Calculated properties

compound  symmetry  functional  volume per atom [A^3/atom]
ordered InSb0.5P0.5  P-4m2  PET-OMAD-S (machine-learned potential)  29.7